{"formula": "Cl adsorbed on clean Si(111)-2×2 (adatom and rest-atom structure), 5.2 atoms/nm²", "case": "reaction Cl(g) → Cl(surface), 1.53 nm² surface cell", "xc": "RPBE//r2SCAN+rVV10", "remark": "r2SCAN+rVV10 missed its lab check on metals; a rebuilt layer, which a real surface needn't reach", "ΔEr averaged over coverage from 0 to this value [eV]": -3.55}
{"formula": "adsorbate-free GaN(10-10)", "case": "ordered monolayer of the phosphonic acid C4H11O3P (R-PO(OH)2 → RPO3H* + H*, R = butyl, H* on a surface anion), 2.43 molecules per square nanometre, with 2 in the computational cell", "xc": "r2SCAN+rVV10 on rev-vdW-DF2 geometries", "remark": "this kind of calculation missed its lab check; such changes were mostly too negative; protons moved, so the layer isn't quite the equation's product", "ΔΦ (vacuum level shift, no band bending) [eV]": 0.62}
{"formula": "monoclinic HfO2(-111) with hydroxyl coverages of 2.3 OH/nm² (terminal) and 2.3 OH/nm² (bridging)", "case": "reaction O-Si(OEt)3* + H2O → O-Si(OH)(OEt)2* + EtOH (co-reactant's ligand exchange; following O-H* + Si(OEt)4 → O-Si(OEt)3* + EtOH; the grafted Si is bonded to two O of the surface), 1.31 nm² surface cell", "xc": "r2SCAN+rVV10", "remark": "other bonds change too", "zero-point energy correction to the reaction energy from the separated reactants to the separated products [eV]": 0.05}
{"formula": "H2O2 adsorbed on the hydroxylated (0001) surface of wurtzite ZnO with 5.6 bridging OH per nm²", "case": "adsorbed without dissociation, 0.92/nm²", "xc": "RPBE-D3//r2SCAN+rVV10", "remark": "not checked against measurements; the slab has an unscreened polarization field; at best metastable, as a reacted form is lower in r2SCAN+rVV10; a bond of the surface opens", "binding energy to the surface (negative if bound) [eV]": -1.44}
{"formula": "tetragonal RuO2 (ruthenium oxide)", "sg": "#136", "case": "rutile structure, uniaxial tensile stress along [110]", "xc": "RPBE", "remark": "past the first instability in r2SCAN", "true tensile stress at 5% strain [GPa]": 16.0, "true tensile stress at 6.2% strain [GPa]": 18.5, "true tensile stress at 7.5% strain [GPa]": 20.5, "true tensile stress at 8.8% strain [GPa]": 21.2}
{"formula": "reaction TiCpCl3* → TiCpCl2* + Cl* on Si-terminated C54-TiSi2(111) precovered with 5.1 I per nm²", "case": "surface cell area 1.36 nm²", "xc": "optB88-vdW//rev-vdW-DF2", "remark": "the same calculation in rev-vdW-DF2 missed its lab check on clean surfaces' barriers; any barrier to entering the layer is left out", "transition-state level on the energy profile, with the gas-phase reactant as zero [eV]": -0.19}
{"formula": "fluorinated m-ZrO2(-111) with 18.0 F/nm²", "case": "reaction Zr(HCOO)2* + F* + HCOOH(g) → Zr(HCOO)3* + HF(g) at a top Zr atom (originally bonded to 6 F; already out on the surface, 6.4 Å from its lattice site), restructured surface, 1.33 nm² supercell", "xc": "ωB97M-V//r2SCAN+rVV10", "remark": "not checked against measurements; includes a rearrangement of the surface; the surface has many rebuilt forms, and lower ones may exist; the surface is metastable, as it has a lower form", "ΔE_uptake of the ligand [eV]": -0.03}
{"formula": "hexagonal La2O3", "case": "pair made of interstitial hydrogen and lanthanum-site yttrium, charge +1, atom: O with 1 H at 0.98 Å, 5 La at 2.71 to 2.93 Å, 1 O at 2.87 Å and 1 Y at 3.09 Å, 1.0 Å from the defect", "xc": "PBEsol ΔSCF on r2SCAN geometries", "remark": "such values missed their lab check", "ΔEB(O 1s) relative to the same site in the perfect lattice [eV]": 2.48, "O 1s binding energy minus its site-averaged value in the defect-free lattice [eV]": 2.22}